Computed values

formula  space group  system  method  Fermi surface complexity factor at 300 K for an electron concentration of 10²⁰ cm⁻³  ratio of the maximum n-type power factor along the best axis to the worst-axis power factor at the same carrier concentration and 300 K  complexity factor (p-type, 10²⁰ carriers/cm³, 300 K)  p-type PF_best/PF_worst at 300 K and the optimal doping for the best axis
Zr3Pt2CuIn2Sb  I-4m2  temperature: 300, doping: 20  r2SCAN  1.6  10.7  1.8  1.9
barium bismuth oxide Ba3BiO5  C2  temperature: 300, doping: 20  r2SCAN  0.9  1000  1.8  961.0